Calculations on a sheet of LiGaTe2 with PBE+D3 (remark: doubtful) yield a work function of 5.26 eV.

Calculations on a 2D form of HfMoS4 with DFT (PBEsol) yield a work function of 6.19 eV.

Calculations on a sheet of V2CO2 with RPBE (remark: doubtful) yield a work function of 5.28 eV.

Calculations on a sheet of GeIn2STe3 with DFT-LDA (remark: doubtful) yield a work function of 5.23 eV.